AlGa₂B₃N₃As₃ in P6̄2m by optB88-vdW (remark: doubtful: the cell and its end members may not have kept one structure) -> formation energy referenced to the P6̄m2 phases of GaBNAs and AlBNAs -4.108 meV/atom